Relaxed structures from a DFT study of Li on Zn's site at the Zn core of the 30° Shockley partial in ZnS (F-43m)

They can include metastable forms and reference structures, such as a clean host or a free molecule. Learned potentials proposed many of the starting structures, and made any amorphous part.

The defect in the dipole's cell (LiS288Zn287, net moment 1 μB), relaxed in r2SCAN:
576
Lattice="20.4859 -18.6917 0.9476 19.2474 18.6917 -1.1336 0 0 15.2456" pbc="T T T"
Zn 12.671 9.686 -0.468
Zn 25.898 9.757 -0.523
S 12.698 12.027 -0.464
S 25.892 12.07 -0.483
S 21.55 5.833 -0.366
Zn 17.105 6.581 -0.37
Zn 23.731 6.634 -0.424
S 17.098 8.919 -0.403
S 23.71 8.955 -0.441
Zn 19.297 9.709 -0.396
S 19.316 12.044 -0.376
Zn 14.907 12.802 -0.388
Zn 21.515 12.842 -0.402
Zn 21.613 3.506 -0.284
S 21.56 15.175 -0.336
Zn 17.19 15.933 -0.294
S 24.026 -0.397 -0.081
Zn 13.028 0.358 -0.064
Zn 19.618 0.387 -0.092
Zn 26.164 0.436 -0.124
Zn 17.567 -2.732 0.101
Zn 24.199 -2.737 0.105
S 15.393 -3.523 0.19
S 28.759 -3.429 0.195
Zn 15.447 -5.844 0.262
Zn 28.751 -5.806 0.277
S 11.006 -0.558 0.32
S 13.27 -6.663 0.392
Zn 11.037 -2.808 0.431
Zn 31.032 -2.796 0.513
Zn 8.849 -5.86 0.559
S 8.836 -3.554 0.637
S 35.47 -3.548 0.643
Zn 4.515 -2.71 0.746
S 31.197 -0.401 0.825
S 37.786 -0.415 0.766
Zn 9.019 0.389 0.845
Zn 35.609 0.373 0.806
S 4.601 -0.374 0.857
Zn 2.429 0.411 0.916
S 35.754 2.707 0.993
Zn 4.825 3.528 1.081
Zn 31.471 3.597 1.123
S 9.3 2.71 1.164
S 31.445 5.896 1.193
Zn 7.113 6.624 1.224
Zn 29.269 0.617 1.316
S 29.254 2.869 1.352
Zn 11.563 3.39 1.421
S 11.555 5.765 1.392
Zn 27.018 6.686 1.362
S 13.777 8.898 1.446
S 27.008 8.991 1.374
Zn 24.808 12.865 1.434
S 18.237 5.819 1.543
S 24.849 5.858 1.481
Zn 13.765 6.548 1.483
Zn 20.428 6.607 1.537
S 20.41 8.938 1.509
Zn 15.982 9.682 1.501
Zn 22.603 9.736 1.47
S 16.013 12.024 1.518
S 22.611 12.063 1.497
Zn 18.217 12.815 1.535
S 16.114 2.701 1.592
S 22.732 2.72 1.632
Zn 18.301 3.486 1.624
Zn 24.886 3.541 1.555
S 18.277 15.153 1.606
Zn 20.481 15.959 1.582
S 20.734 -0.399 1.828
S 27.325 -0.38 1.818
Zn 16.332 0.374 1.828
Zn 22.901 0.396 1.807
S 14.181 -0.419 1.88
S 23.086 -15.944 2.022
S 18.687 -3.509 2.013
S 25.359 -3.481 2.027
Zn 20.872 -2.73 1.984
Zn 18.709 -15.179 2.064
S 18.767 -12.846 2.134
S 25.374 -12.822 2.104
Zn 20.972 -12.053 2.099
S 20.991 -9.717 2.121
Zn 23.197 -8.938 2.117
S 23.189 -6.596 2.085
Zn 18.749 -5.838 2.096
Zn 25.398 -5.833 2.112
Zn 27.578 -2.753 2.06
Zn 14.272 -2.739 2.094
Zn 14.412 -12.052 2.222
S 27.622 -9.716 2.174
Zn 16.588 -8.945 2.177
S 16.559 -6.622 2.164
S 29.853 -6.6 2.213
S 14.394 -9.74 2.267
Zn 29.841 -8.963 2.263
Zn 12.163 -5.897 2.308
S 12.133 -3.602 2.316
Zn 9.968 -8.945 2.4
Zn 32.085 -5.878 2.377
S 9.952 -6.638 2.45
S 32.12 -3.522 2.46
Zn 34.357 -2.781 2.538
S 5.588 -3.504 2.638
Zn 7.797 -2.707 2.564
S 7.857 -0.381 2.707
S 34.493 -0.428 2.708
Zn 32.357 0.416 2.742
Zn 38.886 0.389 2.678
S 1.333 -0.392 2.816
Zn 5.706 0.418 2.77
Zn 34.699 3.512 2.907
S 32.485 2.732 3.013
S 5.926 2.752 2.986
Zn 8.176 3.487 3.059
S 8.214 5.838 3.136
Zn 30.347 6.67 3.112
S 10.455 8.926 3.237
Zn 28.121 3.631 3.269
S 28.139 5.921 3.255
Zn 10.445 6.565 3.28
Zn 12.671 9.683 3.342
Zn 25.896 9.757 3.29
S 12.696 12.033 3.345
S 25.892 12.07 3.329
S 12.752 2.669 3.372
S 14.906 5.796 3.4
S 21.549 5.833 3.446
Zn 17.106 6.579 3.442
Zn 23.729 6.635 3.389
S 17.1 8.917 3.41
S 23.709 8.956 3.372
Zn 19.298 9.707 3.417
S 19.318 12.042 3.437
Zn 14.912 12.797 3.422
Zn 21.516 12.842 3.41
S 19.436 2.714 3.545
S 26.005 2.746 3.465
Zn 14.954 3.455 3.474
Zn 21.611 3.507 3.529
S 21.563 15.174 3.477
Zn 17.182 15.931 3.515
S 17.45 -0.404 3.747
S 24.023 -0.399 3.729
Zn 13.028 0.357 3.747
Zn 19.616 0.388 3.719
Zn 26.159 0.436 3.696
Zn 21.996 -15.166 3.933
S 22.007 -3.499 3.898
Zn 17.564 -2.732 3.911
Zn 24.205 -2.739 3.914
S 19.786 -15.966 3.963
S 22.065 -12.829 4.001
Zn 17.683 -12.06 4.046
Zn 24.278 -12.047 4.01
S 24.305 -9.704 4.027
Zn 19.885 -8.945 4.028
S 19.865 -6.612 4.002
S 26.527 -6.582 4.032
Zn 22.064 -5.837 3.985
S 15.391 -3.524 4.001
S 28.75 -3.438 4.016
S 15.481 -12.856 4.118
S 17.686 -9.731 4.076
Zn 26.52 -8.936 4.073
Zn 15.446 -5.845 4.073
Zn 28.746 -5.82 4.104
S 11.006 -0.559 4.134
Zn 13.29 -8.972 4.182
S 13.269 -6.664 4.204
Zn 11.037 -2.809 4.243
S 11.078 -9.716 4.293
Zn 8.848 -5.86 4.371
S 8.836 -3.554 4.449
S 35.451 -3.549 4.445
Zn 30.995 -2.782 4.352
Zn 4.518 -2.71 4.558
S 31.186 -0.402 4.635
S 37.781 -0.416 4.575
Zn 35.606 0.372 4.626
S 4.602 -0.374 4.668
Zn 2.43 0.411 4.729
Zn 9.018 0.388 4.657
S 35.75 2.705 4.804
Zn 4.825 3.527 4.892
Zn 31.471 3.591 4.935
S 9.3 2.709 4.975
S 31.445 5.89 5.003
Zn 7.112 6.621 5.036
Zn 29.258 0.619 5.134
S 29.253 2.868 5.165
Zn 11.563 3.388 5.232
S 11.555 5.763 5.203
Zn 27.019 6.68 5.172
S 27.008 8.987 5.185
Zn 24.807 12.866 5.246
S 24.848 5.856 5.291
Zn 13.765 6.546 5.293
Zn 20.427 6.607 5.35
S 13.778 8.896 5.253
S 20.41 8.937 5.322
Zn 15.982 9.682 5.312
Zn 22.602 9.736 5.283
S 16.013 12.024 5.328
S 22.611 12.062 5.31
Zn 18.216 12.814 5.346
S 16.114 2.701 5.405
S 22.731 2.719 5.442
Zn 18.301 3.486 5.437
Zn 24.886 3.539 5.367
S 18.237 5.819 5.356
S 18.274 15.153 5.412
Zn 20.478 15.958 5.391
S 20.732 -0.4 5.637
S 27.32 -0.385 5.63
Zn 16.332 0.373 5.641
Zn 22.898 0.395 5.618
S 14.181 -0.42 5.692
S 23.087 -15.945 5.834
S 18.684 -3.51 5.821
S 25.354 -3.483 5.837
Zn 20.868 -2.732 5.789
Zn 18.707 -15.18 5.876
S 18.765 -12.847 5.945
S 25.374 -12.823 5.916
Zn 20.97 -12.054 5.911
S 20.989 -9.718 5.932
Zn 23.195 -8.94 5.93
S 23.187 -6.598 5.897
Zn 18.748 -5.84 5.906
Zn 25.395 -5.835 5.93
Zn 27.574 -2.758 5.895
Zn 14.272 -2.739 5.906
Zn 14.411 -12.054 6.034
S 27.621 -9.719 5.987
Zn 16.587 -8.947 5.988
S 16.557 -6.624 5.975
S 29.852 -6.605 6.029
S 14.393 -9.742 6.078
Zn 29.841 -8.967 6.08
Zn 12.163 -5.898 6.12
S 12.133 -3.603 6.128
Zn 9.967 -8.946 6.212
Zn 32.083 -5.881 6.197
S 9.952 -6.639 6.262
S 32.114 -3.525 6.251
Zn 34.351 -2.784 6.357
Zn 7.798 -2.707 6.376
S 5.589 -3.504 6.451
S 7.858 -0.381 6.519
S 34.487 -0.43 6.519
Zn 38.883 0.387 6.491
S 1.33 -0.393 6.626
Zn 5.706 0.416 6.582
Zn 32.35 0.412 6.577
Zn 34.696 3.509 6.722
S 32.483 2.73 6.824
S 5.926 2.751 6.797
Zn 8.176 3.485 6.871
S 8.213 5.835 6.947
Zn 30.347 6.668 6.923
S 10.454 8.921 7.05
Zn 28.12 3.627 7.087
S 28.139 5.918 7.066
Zn 10.444 6.562 7.092
Zn 25.896 9.756 7.1
S 12.698 12.02 7.15
S 25.892 12.069 7.14
S 12.752 2.669 7.184
S 14.905 5.798 7.213
Zn 23.729 6.633 7.2
S 17.097 8.919 7.222
S 23.709 8.954 7.183
Zn 12.67 9.679 7.152
Zn 19.296 9.709 7.229
S 19.316 12.043 7.249
Zn 14.905 12.801 7.232
Zn 21.514 12.842 7.222
S 26.003 2.743 7.276
Zn 14.953 3.457 7.286
Zn 21.612 3.505 7.341
S 21.549 5.832 7.257
Zn 17.105 6.581 7.255
S 21.56 15.174 7.288
Zn 17.18 15.93 7.324
S 19.436 2.712 7.357
S 24.018 -0.4 7.537
Zn 19.618 0.386 7.532
Zn 26.156 0.433 7.517
S 17.451 -0.405 7.559
Zn 13.028 0.357 7.559
Zn 21.995 -15.168 7.744
S 21.992 -3.503 7.705
Zn 17.566 -2.733 7.723
Zn 24.186 -2.741 7.718
S 19.785 -15.968 7.774
S 22.063 -12.83 7.812
Zn 24.276 -12.049 7.822
S 24.303 -9.706 7.838
Zn 19.882 -8.947 7.84
S 19.86 -6.614 7.813
S 26.525 -6.584 7.845
Zn 22.058 -5.841 7.796
S 15.392 -3.525 7.812
S 28.748 -3.439 7.829
S 15.479 -12.858 7.93
Zn 17.681 -12.062 7.859
S 17.683 -9.733 7.888
Zn 26.518 -8.937 7.887
Zn 15.446 -5.845 7.885
Zn 28.746 -5.817 7.926
S 11.006 -0.559 7.946
Zn 13.289 -8.973 7.994
S 13.269 -6.665 8.015
S 11.077 -9.718 8.103
Zn 11.037 -2.809 8.054
Zn 8.848 -5.861 8.183
Zn 31.014 -2.81 8.192
S 8.836 -3.554 8.261
S 35.457 -3.549 8.251
Zn 4.515 -2.711 8.37
S 37.778 -0.417 8.386
Zn 35.599 0.367 8.446
S 4.601 -0.375 8.48
S 31.188 -0.41 8.454
Zn 2.428 0.41 8.54
Zn 9.019 0.388 8.469
S 35.75 2.703 8.616
Zn 4.824 3.526 8.704
Zn 31.467 3.59 8.749
S 9.3 2.709 8.787
S 31.443 5.89 8.813
Zn 7.111 6.62 8.847
Zn 29.258 0.603 8.953
S 29.252 2.858 8.979
Zn 11.563 3.389 9.044
S 11.555 5.763 9.016
Zn 27.018 6.683 8.981
S 27.008 8.989 8.995
S 24.849 5.855 9.102
Zn 13.763 6.551 9.106
S 13.774 8.9 9.069
S 20.41 8.937 9.133
Zn 15.978 9.687 9.124
Zn 22.602 9.735 9.094
S 16.007 12.028 9.141
S 22.611 12.062 9.121
Zn 24.807 12.865 9.057
S 16.114 2.701 9.216
Zn 18.301 3.486 9.249
Zn 24.887 3.537 9.178
S 18.237 5.819 9.167
Zn 20.428 6.607 9.161
Zn 18.21 12.816 9.158
S 18.27 15.154 9.224
Zn 20.474 15.958 9.203
S 22.732 2.717 9.254
S 27.312 -0.396 9.436
Zn 22.902 0.391 9.433
S 14.181 -0.42 9.504
S 20.734 -0.401 9.451
Zn 16.333 0.373 9.452
S 23.085 -15.946 9.645
S 18.686 -3.511 9.635
S 25.318 -3.492 9.634
Zn 20.871 -2.733 9.605
Zn 18.705 -15.183 9.687
S 25.373 -12.826 9.727
Zn 20.969 -12.057 9.722
S 20.985 -9.721 9.743
Zn 23.191 -8.944 9.742
S 23.177 -6.604 9.707
Zn 18.748 -5.84 9.718
Zn 25.386 -5.84 9.742
Zn 27.541 -2.789 9.713
Zn 14.273 -2.739 9.717
S 18.764 -12.849 9.756
Zn 14.409 -12.055 9.847
S 27.62 -9.724 9.797
Zn 16.586 -8.947 9.8
S 16.557 -6.624 9.787
S 29.853 -6.61 9.84
S 14.393 -9.742 9.889
Zn 29.838 -8.961 9.89
Zn 12.163 -5.898 9.931
S 12.134 -3.603 9.939
Zn 9.968 -8.947 10.023
Zn 32.085 -5.849 9.996
S 9.953 -6.64 10.073
S 32.119 -3.545 10.054
Zn 34.307 -2.801 10.157
Zn 7.797 -2.708 10.187
S 5.588 -3.504 10.262
S 7.857 -0.381 10.331
S 34.481 -0.435 10.331
Zn 38.881 0.385 10.3
S 1.329 -0.393 10.437
Zn 5.706 0.417 10.393
Zn 32.34 0.412 10.419
Zn 34.696 3.513 10.532
S 32.487 2.743 10.634
S 5.926 2.751 10.609
Zn 8.176 3.487 10.682
Zn 30.348 6.669 10.735
S 8.214 5.836 10.759
Zn 28.118 3.635 10.893
S 28.138 5.926 10.875
Zn 10.444 6.567 10.904
S 10.455 8.925 10.861
Zn 25.897 9.756 10.911
S 12.752 2.669 10.996
S 14.905 5.799 11.024
Zn 23.73 6.633 11.011
S 17.097 8.92 11.032
S 23.71 8.954 10.994
Zn 12.667 9.697 10.966
Zn 19.295 9.71 11.039
S 12.69 12.036 10.969
S 25.892 12.069 10.951
Zn 14.897 12.81 11.045
Zn 21.513 12.842 11.033
S 26.004 2.743 11.086
Zn 14.954 3.457 11.097
S 21.55 5.832 11.068
Zn 17.105 6.582 11.065
S 19.315 12.044 11.06
S 21.56 15.174 11.098
Zn 17.168 15.93 11.135
S 19.437 2.712 11.168
Zn 21.613 3.505 11.152
Zn 19.619 0.386 11.343
Zn 26.168 0.431 11.324
S 17.452 -0.405 11.37
S 24.027 -0.401 11.352
Zn 13.028 0.357 11.37
S 21.999 -3.502 11.522
Zn 17.567 -2.732 11.535
Zn 24.199 -2.744 11.539
S 19.784 -15.969 11.585
Zn 21.993 -15.169 11.555
S 22.061 -12.833 11.624
Zn 24.274 -12.053 11.633
S 24.298 -9.712 11.649
S 19.862 -6.613 11.625
Zn 22.06 -5.839 11.608
S 15.393 -3.524 11.624
S 28.684 -3.457 11.602
S 15.482 -12.854 11.741
Zn 17.683 -12.059 11.67
S 17.684 -9.731 11.699
Zn 19.884 -8.946 11.651
Zn 26.513 -8.943 11.695
S 26.512 -6.599 11.653
Zn 15.447 -5.845 11.696
Zn 28.726 -5.784 11.715
Zn 13.29 -8.971 11.805
S 13.27 -6.664 11.826
S 11.006 -0.559 11.755
S 11.078 -9.716 11.915
Zn 11.037 -2.809 11.865
Zn 8.849 -5.86 11.994
Li 30.965 -2.768 11.979
S 8.836 -3.554 12.072
S 35.445 -3.541 12.064
Zn 4.515 -2.71 12.18
S 37.78 -0.417 12.198
Zn 35.598 0.362 12.246
S 4.601 -0.375 12.291
S 31.196 -0.365 12.29
Zn 9.019 0.388 12.28
Zn 2.428 0.41 12.35
S 35.75 2.702 12.426
Zn 4.825 3.527 12.515
S 9.301 2.709 12.599
Zn 31.471 3.593 12.558
S 31.447 5.896 12.626
Zn 7.113 6.624 12.659
Zn 29.279 0.642 12.757
S 29.246 2.896 12.791
S 11.556 5.764 12.827
Zn 27.02 6.683 12.793
S 27.009 8.989 12.807
Zn 11.563 3.39 12.855
S 24.85 5.856 12.914
Zn 13.764 6.552 12.916
S 13.775 8.901 12.878
S 20.41 8.938 12.943
Zn 15.979 9.688 12.934
Zn 22.602 9.736 12.905
S 16.008 12.029 12.95
S 22.611 12.062 12.931
Zn 24.807 12.865 12.868
S 16.114 2.701 13.027
Zn 24.889 3.538 12.988
S 18.237 5.82 12.977
Zn 20.428 6.607 12.971
Zn 18.211 12.817 12.969
S 18.27 15.155 13.033
Zn 20.475 15.959 13.013
S 22.734 2.718 13.066
Zn 18.302 3.486 13.059
Zn 22.903 0.392 13.241
S 14.181 -0.419 13.315
S 20.736 -0.4 13.262
S 27.333 -0.374 13.252
Zn 16.333 0.374 13.263
S 18.687 -3.509 13.447
Zn 20.873 -2.732 13.418
S 23.086 -15.945 13.456
Zn 18.704 -15.182 13.498
S 25.374 -12.824 13.539
Zn 20.97 -12.055 13.533
S 23.184 -6.599 13.52
Zn 18.749 -5.838 13.53
Zn 25.394 -5.832 13.544
S 25.341 -3.481 13.467
Zn 27.572 -2.765 13.466
Zn 14.274 -2.739 13.528
S 18.766 -12.848 13.568
S 20.988 -9.719 13.555
S 27.623 -9.718 13.608
Zn 16.588 -8.945 13.611
Zn 23.194 -8.939 13.552
S 16.559 -6.622 13.599
S 29.856 -6.593 13.639
Zn 14.412 -12.051 13.657
S 14.395 -9.739 13.701
Zn 29.841 -8.948 13.696
Zn 12.164 -5.898 13.742
Zn 9.968 -8.946 13.834
Zn 32.087 -5.827 13.819
S 12.134 -3.602 13.751
S 9.953 -6.639 13.884
S 32.153 -3.517 13.906
Zn 34.337 -2.792 13.991
Zn 7.797 -2.707 13.998
S 5.588 -3.504 14.073
S 7.857 -0.381 14.142
S 34.494 -0.427 14.149
Zn 38.883 0.387 14.109
S 1.331 -0.393 14.249
Zn 5.706 0.417 14.204
Zn 32.354 0.431 14.159
Zn 34.7 3.515 14.342
S 5.926 2.752 14.42
S 32.49 2.748 14.453
Zn 8.177 3.487 14.494
Zn 30.349 6.671 14.545
S 8.214 5.837 14.57
Zn 28.117 3.641 14.707
S 28.138 5.931 14.693
Zn 10.445 6.568 14.714
S 10.455 8.928 14.669
S 12.752 2.67 14.807
S 14.905 5.799 14.834
S 26.004 2.748 14.901
Zn 14.954 3.457 14.907
S 19.437 2.713 14.979
S 17.452 -0.404 15.181
S 22.002 -3.499 15.336
S 19.786 -15.967 15.396
Zn 21.995 -15.166 15.366
S 22.065 -12.829 15.435
Zn 24.278 -12.046 15.444
S 19.864 -6.611 15.437
Zn 22.063 -5.837 15.419
Zn 17.685 -12.058 15.481
S 17.686 -9.729 15.511
S 24.306 -9.703 15.46
Zn 19.885 -8.944 15.463
Zn 26.521 -8.932 15.503
S 26.529 -6.578 15.463
S 15.484 -12.852 15.552
Zn 13.291 -8.97 15.617
S 11.079 -9.714 15.727
